DFT results

1. trigonal B4N3As [P3m1, trigonal], +2.4% (0001) biaxial strain: PBEsol volume 7.7 Å3/atom
2. orthorhombic In3GaSbAs3 [Amm2, orthorhombic], +1.2% (100) biaxial strain: r2SCAN volume 29.1 Å3/atom
3. monoclinic CsBr2 [C2/m, monoclinic]: r2SCAN+D3(BJ)-ATM+SOC volume 43.7 Å3/atom
4. orthorhombic Mg3ZnO4 [Cmmm, orthorhombic], P = 6 GPa: r2SCAN volume 9.1 Å3/atom
5. trigonal MgZnInSn [P3m1, trigonal]: LDA volume 22.9 Å3/atom
6. IrAlCu2 [P4mm]: PET-OMat-S (machine-learned potential) volume 13.0 Å3/atom
7. rhombohedral Ti3Mo3IrAl [R3, rhombohedral]: rev-vdW-DF2 volume 15.5 Å3/atom
8. tetragonal IrRhPt10 [I4/mmm, tetragonal]: MACE-MPA-0 (machine-learned potential) volume 15.4 Å3/atom